B2 HfRu (space group Pm-3m, cubic), conduction electrons | r2SCAN + SOC (remark: The undoped crystal's own electrons and holes change the coefficient by 10 μV/K or more up to 10²¹ per cm³ at 300 K, up to 10²¹ at 600 K and up to 10²¹ at 900 K, and the second set's often at heavier doping and lower temperature too. Those values, of which some even have their sign reversed, hang on the overlap, and on giving electrons and holes the same relaxation time) | S (900 K, doping 1e+18 cm⁻³) 10 uV/K | S (900 K, doping 1e+19 cm⁻³) 10 uV/K | S (900 K, doping 1e+20 cm⁻³) 10 uV/K | S (900 K, doping 1e+21 cm⁻³) 3 uV/K
ZnBe3O4 (space group I-42m, tetragonal), hole carriers | r2SCAN + SOC | S (900 K, doping 1e+18 cm⁻³) 871 uV/K | S (900 K, doping 1e+19 cm⁻³) 672 uV/K | S (900 K, doping 1e+20 cm⁻³) 475 uV/K | S (900 K, doping 1e+21 cm⁻³) 283 uV/K